scalar-relativistic LDA run on two-atom system of uncharged N and Mn in free space, lowest electronic state found, head-on collision, vs. center-of-mass energy (remark: not checked against measurements) finished: distance of closest approach at 1000 eV = 0.352 Å, distance of closest approach at 3000 eV = 0.2186 Å
HISS run on AsGaIn≡As• centre near the interface of Al2O3 on As-terminated In0.5Ga0.5As(001), 1.4 Å into the In0.5Ga0.5As from interface 2, the lower As-terminated (001) face of In0.5Ga0.5As against Al2O3, total charge 0, reaction: among the atoms of As• + HCl, a step that breaks As-H and forms As-H (remark: one path at one site in one model; a more direct path may be much lower; the dangling bond's spin starts on another atom; not checked against measurements) finished: activation barrier in the forward direction = 1.67 eV, back-reaction barrier, E_b,rev = 1.69 eV
optB88-vdW//r²SCAN+rVV10 run on methylated a-SiO2 slab modeling SiOCH, bearing 2.8 Si-CH3 groups and 1.4 OH groups per nm², reaction O-H* + SiMe2(C2H4CF3)(NMe2) → O-SiMe2(C2H4CF3)* + HNMe2 (SiMe2(C2H4CF3)(NMe2) = (dimethylamino)dimethyl(3,3,3-trifluoropropyl)silane), surface cell area 1.45 nm² (remark: not checked against measurements; one patch of a glass that a learned potential made; the slab may have a lower form) finished: final-state energy with products adsorbed, relative to reactants at infinite separation = -1.84 eV, ΔE_rxn (separated reactants → separated products) = -1.38 eV, product desorption energy = 0.46 eV
PBE0-D3(BJ)/SMD//B3LYP-D4 run on aqueous cleavage of the Si-C bond of Si(OH)3-CH2OH (a cluster model of a low-k film, as made or after a plasma) by HF, associative attack at 1 molar etchant, with 3 more water molecules included explicitly (remark: this method missed its lab check) finished: ΔG‡(25 °C, largest rise from reactants or any earlier minimum) = 147.4 kJ/mol, lg(k/s⁻¹) per bond from Eyring theory at 25 °C and c(etchant) = 1 mol/L = -13.0
DLPNO-CCSD(T)/CBS//B3LYP-D4 plus ωB97M-V/SMD solvation run on aqueous etch step in which water, assisted by NH3, cleaves the Si-Si bond of the Si cluster model Si(OH)3-SiH3, associative attack at 1 molar etchant, with 3 more water molecules included explicitly (remark: this method missed its lab check) finished: ΔG‡(25 °C, largest rise from reactants or any earlier minimum) = 73.4 kJ/mol, lg(k/s⁻¹) per bond from Eyring theory at 25 °C and c(etchant) = 1 mol/L = -0.1
r²SCAN+rVV10 run on amorphous Zr2Al2O7, reaction Al-O + NH3 → Al-NH2 + H-O of one molecule with one Al-O bond, at one 1.96 Å bond picked as typical, with the attacked Al bonded to 5 O, and the leaving O to 1 Al and 2 Zr at angles of 102° and 139° to the bond (remark: a learned potential made the glass; other bonds change too) finished: ΔE_ZPE (free gas + empty glass → pre-reactive complex) = 0.17 eV
rev-vdW-DF2 run on pristine (100) facet of Cu, ordered monolayer of the phosphonic acid C6H7O3P (R-PO(OH)2 → RPO3H* + ½ H2, R = phenyl), packing density 3.94 molecules/nm², 2 per supercell (remark: this kind of calculation missed its lab check) finished: SAM thickness (uncoated surface's top atom to molecules' top atom, H atoms excluded) = 7.0 Å
r²SCAN on r²SCAN+rVV10 geometries run on amorphous phase of ZrO2, one H2 molecule, site of lowest insertion energy in one supercell, nearest atom of the unperturbed glass 2.39 Å from its center, tightest contact H–O 2.18 Å (remark: not checked against measurements; a learned potential made the glass; for the intact gas, which may also react with the glass) finished: E_sol (vs. free gas, < 0 if bound) = 0.16 eV
r²SCAN-D4//ωB97X-D3(BJ) run on gas-phase dissociation GeHEt2 → GeEt2 + H (remark: not checked against measurements) finished: bond strength (BDE, 0 K) = 2.46 eV
r²SCAN on r²SCAN+rVV10 geometries run on amorphous phase of InGaZnO4, reaction Zn-O + HF → Zn-F + H-O of one molecule with one Zn-O bond, at one 2 Å bond picked for a low transition state, with the attacked Zn bonded to 4 O, and the leaving O to 1 Ga, 2 Zn and 1 In at angles of 111°, 120° and 122° to the bond (remark: the same calculation in r2SCAN+rVV10 missed its lab check on reaction energies; a learned potential made the glass; other bonds change too; the search is unsure in glasses with a metal; the molecule falls apart with no barrier) finished: overall reaction energy from the free gas molecule and guest-free glass to the product (negative if downhill) = -0.31 eV
r2SCAN run on a-In–Ga–Zn–O with cation ratio In:Ga:Zn = 1:2:1, O atom (bonded to 1 In and 2 Ga; 3.64 Å from the defect) at an O vacancy (charge 0; the missing O was bonded to 3 In; nearest metals In at 1.8 Å, In at 2.0 Å, In at 2.6 Å, Ga at 3.4 Å and Ga at 4.0 Å) (remark: not checked against measurements; a learned potential made the glass; includes a lasting rearrangement of the glass; with the core hole its sign may differ) finished: O 1s binding energy shift without final-state effects, relative to the O average in the defect-free film = -0.01 eV, ΔE_B(O 1s, initial state) with respect to the same site in the defect-free cell = -0.16 eV
RPBE run on Σ93 (825)[11-2] symmetric tilt grain boundary in fcc Ir (remark: the same calculation in r2SCAN missed its lab check) finished: grain-boundary energy, γ_GB = 1.690 J/m^2
r²SCAN+rVV10 run on ferroelectric orthorhombic phase of HfO2 with 12.5% Si on cation sites, the dopants filling neighbouring cation layers perpendicular to [100] one after another, variable-cell relaxation to zero stress, Hf28Si4O64 supercell finished: cell volume normalized per cation site = 32.31 Å3, mean displacement of the anions along the polar axis from the cubic fluorite positions = 0.197 Å
r²SCAN + SOC run on Ni3CdN (Pm-3m), cell and coordinates from the r²SCAN meta-GGA finished: ρ₀λ product (constant mean free path approximation) = 13.8 ×10⁻¹⁶ Ω m²
PBEsol on rescaled r²SCAN geometries run on ScAl (Pm-3m), O bound to the Sc vacancy, O adjacent to 2 Al and 3 Sc (remark: not checked against measurements; a site further from the vacancy may bind it more) finished: binding energy E_b between the vacancy and the O interstitial (zero-point vibrations omitted, positive if binding is favourable) = -0.08 eV, O–vacancy binding energy (relative to interstitial O, positive for attraction, with r2SCAN ZPE correction) = -0.08 eV
rev-vdW-DF2//r²SCAN+rVV10 run on clean (001) surface of C54-type TiSi2, reaction [C4H9S]* + HfCl4 → Cl* + [C4H9S]HfCl3 at a full inhibitor layer of butanethiol (bound by BuSH → C4H9S* + H*; 5.1 per nm²), less one molecule per cell,, surface cell area 1.57 nm² (remark: not checked against measurements; the separated products may be too high; the slab has a lower form) finished: ΔE_rxn (separated reactants → separated products) = 1.30 eV
HSE06 on r²SCAN geometries run on a-In–Ga–Zn–O with cation ratio In:Ga:Zn = 2:1:2, In atom (bonded to 6 O at 2.09 to 2.52 Å), pristine structure from quench run 4 (remark: such values missed their lab check, which had only other elements; a learned potential made the glass) finished: nuclear quadrupole interaction constant C_Q(¹¹⁵In) = 354 MHz
r²SCAN with a full core hole run on a-InZnO (In:Zn = 1:1), O atom (neighbours Zn at 1.93 Å (which has 4 O), Zn at 1.99 Å (4 O), In at 2.10 Å (6 O), In at 2.24 Å (6 O)), melt-quench model no. 4, without defects, 1 eV smearing, energy calibration from the experimental ZnO peak position (remark: such values missed their lab check; a learned potential made the glass) finished: O K-edge onset energy (σ = 0.25 Mb) = 531.88 eV, O K-edge XAS centroid (528–548 eV) = 538.70 eV, O K-edge XAS peak position (1st of 3 peaks) = 533.2 eV, O K-edge absorption peak energy (2nd of 3 peaks) = 534.6 eV, hν at O K-edge XAS peak 3 of 3 = 539.2 eV
r²SCAN+rVV10 run on yttrium-doped wurtzite AlN (4.17% of cation sites), no applied stress, one SQS realization with cell contents Al46Y2N48, uniformly poled (one domain) (remark: not checked against measurements) finished: elastic stiffness C11 = 381 GPa, elastic stiffness C12 = 140 GPa, elastic stiffness C13 = 112 GPa, elastic stiffness C33 = 355 GPa, elastic stiffness C44 = 114 GPa
rev-vdW-DF2 run on AlH(CH3)2Cl(a) → Al(CH3)2Cl(a) + H(a) on NiAl(110)-Al/Ni (remark: this method missed its lab check; the saddle is mainly another motion than the bond's breaking) finished: reaction barrier measured from the adsorbed reactant = 0.07 eV
RPBE//rev-vdW-DF2 run on the reaction NbCp(CO)4* → Nb(cyclo[CCHCHCHCH])(CO)4* + H* on Si-terminated NbSi2(10-12) precovered with 15.6 Nb per nm², 2.05 nm² cell (remark: the surface itself rearranges; it may split as it lands; the barrier may be too high, as the path starts above the reactants' lowest state) finished: reaction barrier measured from the adsorbed reactant = 2.44 eV
detailed balance with unit sticking on rev-vdW-DF2 run on Al/Co-terminated CoAl(110) with adsorbed CH3NC(CH3)NCH2 (remark: this method missed its lab check on binding energies) finished: log10(k_des/s⁻¹) at 200 °C = -11.2, log10(k_des/s⁻¹) at 300 °C = -5.7, log10(k_des/s⁻¹) at 400 °C = -1.8
ωB97M(2)//PBE0-D3(BJ) run on gaseous TaH (remark: spin-orbit coupling is treated only roughly; a ground state's spin is unsure) finished: energy of the quintet relative to the triplet = 3.1 kJ/mol, spin-state splitting E_BS-singlet − E_triplet = 33.4 kJ/mol
harmonic transition-state theory on RPBE//rev-vdW-DF2 run on the reaction HCOOH* + Cl* → HCOO* + HCl* on Co(0001) finished: log₁₀(k_1/s⁻¹), forward step, per site with θ = 1 for each adsorbed reactant, T = 200 °C = 5.0, log₁₀(k_1/s⁻¹), forward step, per site with θ = 1 for each adsorbed reactant, T = 300 °C = 6.7, log₁₀(k_1/s⁻¹), forward step, per site with θ = 1 for each adsorbed reactant, T = 400 °C = 8.0, log10(k_rev/s⁻¹) at 300 °C, per site at unit coverages = 13.1
r2SCAN run on a-In–Ga–Zn–O with cation ratio In:Ga:Zn = 1:4:1, Ga atom (neighbours O at 1.82, 1.83 and 1.89 Å; nearest metal Ga at 2.89 Å; 1.87 Å from the defect) at an O vacancy (charge +1; the missing O was bonded to 3 Ga; nearest metals Ga at 1.7 Å, Ga at 1.9 Å, Ga at 2.6 Å, Zn at 3.4 Å and Ga at 3.4 Å) (remark: a learned potential made the glass; this form is never the stable one in HSE06) finished: s-projected atomic spin population (PAW sphere) = 0.031 electrons, n_p↑ − n_p↓ within the atomic PAW sphere = 0.054 electrons, d contribution to the atomic spin moment inside the PAW sphere = 0.015 electrons
RPBE run on D022 Al3V (I4/mmm), D022 structure (remark: not checked against measurements) finished: dimensionless electron–phonon coupling λ_el-ph = 0.101, λ_tr along the a axis = 0.102, transport electron-phonon coupling strength λ_tr for current along c = 0.119, logarithmically averaged phonon energy ħω_log = 32.2 meV
binary-encounter-Bethe (BEB) theory on Hartree-Fock orbitals with an ωB97M-V threshold run on gaseous CrOCl3, name: trichlorooxochromium (remark: not checked against measurements; its ionization threshold is unsure; Hartree-Fock's electronic state may differ from DFT's) finished: electron-impact total ionization cross section (TICS) at 100 eV = 12.2 Å², electron-impact total ionization cross section (TICS) at 200 eV = 9.91 Å², electron-impact total ionization cross section (TICS) at 500 eV = 5.96 Å², electron-impact total ionization cross section (TICS) at 1000 eV = 3.65 Å²
scalar-relativistic r²SCAN run on two-atom system of uncharged Ne and Se in free space, collision treated classically, repulsive wall only, lowest state found, as a function of relative translational energy (remark: not checked against measurements) finished: momentum-transfer cross section at 100 eV = 2.75 Å², momentum-transfer cross section at 300 eV = 1.67 Å², momentum-transfer cross section at 1000 eV = 0.808 Å², momentum-transfer cross section at 3000 eV = 0.365 Å²
r2SCAN run on cubic Sc2O3 (Ia-3), F on O's site, charge -1 finished: Bader effective charge of an individual Sc atom at a distance of 2.1 Å from the defect center = 2.07 e, Bader effective charge of an individual Sc atom at a distance of 2.2 Å from the defect center = 2.08 e, Bader effective charge of an individual Sc atom at a distance of 2.3 Å from the defect center = 2.07 e, Bader effective charge of an individual Sc atom at a distance of 2.6 Å from the defect center = 1.54 e, O Bader charge averaged over 2 atoms located 2.7 Å from the center of the defect = -1.39 e, O Bader charge averaged over 3 atoms located 2.8 Å from the center of the defect = -1.39 e
B2GP-PLYP-D3(BJ)//ωB97X-D3(BJ) run on gaseous Zr(OtBu)2, name: bis(tert-butoxo)zirconium (remark: not checked against measurements; spin-contaminated) finished: vertical electron affinity (VEA) = 0.18 eV
ωB97M-V//ωB97X-D3(BJ) run on gaseous TaO2, name: tantalum dioxide finished: Ta 6s character of the vertically ionized orbital = 59 %, Ta 5d character of the vertically ionized orbital = 32 %, contribution from outside the free atoms' occupied shells to the orbital emptied by vertical ionisation = 6 %, root-mean-square (RMS) radius of the orbital from which the electron is removed in vertical ionization = 1.6 Å
ωB97M-V//r²SCAN+rVV10 run on pristine bixbyite Y2O3(111) surface, reaction Y(acac)2* + Hacac(g) → Y(acac)3* + H* (on O) at a top Y atom (originally bonded to 5 O), 1.94 nm² supercell (remark: not checked against measurements; a state may be metastable) finished: ΔE of ligand uptake = -2.29 eV